formula  space group  case  theory  remark  result
wurtzite aluminium nitride  No. 186  point defect Fe_Al, at the defect's most favorable μ limit  r²SCAN with HSE06 band edges  -  defect formation enthalpy with the Fermi energy at midgap 1.44 eV
Ti₃Ni₄Sb₄  No. 121  (001) surface plane, top layer half a plane of Ni, then Sb  DFT-r2SCAN  -  work function 3.96 eV
ScAsS₃  No. 62  point defect N_S, Wyckoff site 4c, atomic coordinates 0.3, 0.25, 0.21  DFT-HSE06  -  (+1/-1) transition level above the valence band 0.66 eV; (+1/-1) transition level below the conduction band 0.93 eV
rock salt calcia  No. 225  point defect Mg_Ca  r²SCAN with HSE06 band edges  -  ZPL energy for electron capture by the +1 charge state 4.98 eV; lattice relaxation energy for electron capture by the +1 charge state 0.89 eV; mean phonon energy of the q → q − 1 electron-capture transition with q = +1 51 meV; lower bound on the HR factor for electron capture at charge +1 17.4; classical barrier for electron capture by multiphonon emission at a center of charge +1 4.68 eV; Eem (radiative e⁻ capture, initial charge +1) 4.09 eV
LaTiₓSc₁₋ₓO₃ (x = 0.875)  No. 62  randomly substituted solid solution  r²SCAN+U  -  average nearest-neighbor distance d(Ti–O) 2.05 Å; average nearest-neighbor distance d(Sc–O) 2.09 Å
Cu₁.₅Ag₁.₅AsS₄  No. 31  randomly substituted solid solution  DFT-r2SCAN  -  volume 20.2 Å3/atom
ferroelectric orthorhombic hafnium dioxide  -  Sr_Hf-Y_Hf complex  DFT-r2SCAN  the host may rearrange around Sr_Hf–Y_Hf(+1)  (+1/0) donor level above the valence band 0.04 eV
Cu₂GaBS₄  No. 82  (110) surface plane, top layer S, then CuGa, from the bulk band edges  DFT-r2SCAN  -  E_vac − E_VBM 5.39 eV
Re₃As₇  No. 229  Si in dilute solid solution  DFT-r2SCAN  it replaces As  enthalpy of solution at saturation -0.25 eV; relaxation volume ΔV_rel -4.2 Å³ per solute atom
beta-quartz-type aluminum orthophosphate  -  (101̄2) surface plane, top layer O, then O  DFT-r2SCAN  -  change in distance of the outermost O atoms from the slab midplane on relaxation -0.11 Å
high-temperature barium metasilicate  -  point defect V_Ba, at the defect's most favorable μ limit  r²SCAN with HSE06 band edges  further charges may be stable  defect formation enthalpy with the Fermi energy at midgap 1.11 eV
MgIn₂SnAs₄  No. 121  point defect Al_Mg  r²SCAN+rVV10 with HSE06 band edges  -  (+1/0) donor level above the valence band 0.91 eV; (+1/0) donor level below the conduction band 0.01 eV